diffusion of the pair of substitutional S and a vacancy on Al sites along the coincidence interface of Al3Sc(111) with N-terminated TiN(111), 1:4 surface unit cells, twist angle 0°, in-plane strain in TiN of -3.4% and -3.4% by r2SCAN meta-GGA (remark: this method missed its lab check; an idealized interface) -> migration barrier (along [10-1]) 1.59 eV, migration barrier (along [-12-1]) 1.59 eV, migration barrier in the easiest direction minus the bulk's 0.18 eV, migration barrier in the easiest direction minus the bulk's, plus the segregation energy -0.62 eV
rhodium aluminide (#221), Zn diffusion by exchange with a vacancy, Rh-site substitutional–vacancy pair, vacancy also on the Rh site by optB86b-vdW on r2SCAN geometries (remark: not checked against measurements; an upper bound; activation energies built on it missed their lab check) -> migration barrier (in all three dimensions) 3.32 eV, top of the highest hop in which the guest moves (above the lowest guest-vacancy pair) 1.14 eV
titanium monosilicide (#62), Ge diffusion by exchange with a vacancy, replacing silicon, paired with a silicon vacancy, with b < c < a by optB86b-vdW on r2SCAN geometries (remark: not checked against measurements; activation energies built on it missed their lab check) -> migration barrier (along [100]) 2.98 eV, upper bound on the migration barrier (in all three dimensions) 3.01 eV, top of the highest hop in which the guest moves (above the lowest guest-vacancy pair) 2.59 eV
Ta4N5 (#87), Zn_i migration by PBEsol on r2SCAN geometries (remark: not checked against measurements) -> migration barrier (along [001]) 5.42 eV, upper bound on the migration barrier (in all three dimensions) 5.44 eV, solution energy at the highest saddle (against bulk Zn) 7.57 eV
3C-gallium(III) phosphide, vacancy-assisted diffusion of substitutional As on P sites, path: the lowest for long-range travel, charge +1 by HSE06 hybrid DFT (remark: not checked against measurements) -> migration barrier 2.81 eV, migration volume (positive if pressure raises the barrier) 4.5 Å³, slope of the migration barrier with tensile biaxial strain in the (001) plane (minimum over orientations) -154 meV/%, slope of the migration barrier with tensile biaxial strain in the (001) plane (maximum over orientations) 210 meV/%, slope of the migration barrier with tensile strain under uniaxial stress along [110] (minimum over orientations) -107 meV/%, slope of the migration barrier with tensile strain under uniaxial stress along [110] (maximum over orientations) 133 meV/%
zirconium disilicide (#63), Pd_i migration, with b the longest axis and c the shortest by RPBE on r2SCAN geometries (remark: not checked against measurements) -> migration barrier (within the (010) plane) 2.29 eV, upper bound on the migration barrier (in all three dimensions) 4.74 eV, solution energy at the highest saddle (against bulk Pd) 2.22 eV
niobium mononitride (#187), Li diffusion by exchange with a vacancy, Nb-site substitutional–vacancy pair, vacancy also on the Nb site by r2SCAN meta-GGA (remark: not checked against measurements; activation energies built on it missed their lab check) -> migration barrier (within the (001) plane) 2.05 eV, upper bound on the migration barrier (in all three dimensions) 3.94 eV, top of the highest hop in which the guest moves (above the lowest guest-vacancy pair) 0.39 eV
diffusion of the W self-interstitial along the (103)[010] symmetric tilt grain boundary in C11b WSi2 by RPBE (remark: not checked against measurements; a path might leave an antisite behind; may depend on the cell's width) -> migration barrier (along [-301]) 3.79 eV, migration barrier in the easiest direction minus the bulk's 0.67 eV, migration barrier in the easiest direction minus the bulk's, plus the segregation energy -2.55 eV